{"compound": "six-coordinate site of α-AlF₃(011̄2)", "system": "top Al atom (originally bonded to 6 F) carrying 1 H (the surface has 1 F fewer), 1.92 nm^2 surface supercell", "method": "r²SCAN+rVV10", "Bader net atomic charge (NAC) of Al [e]": 2.58, "outward atomic displacement of Al [Å]": 0.07, "shortest surface bond of the Al atom [Å]": 1.85, "number of bonds still linking the Al atom to the surface": 5}